monoclinic AuAg2Sn4 (space group C2/m), -1.5% biaxial strain in the (001) plane by DFT-PBEsol => volume 22.5 Å³ per atom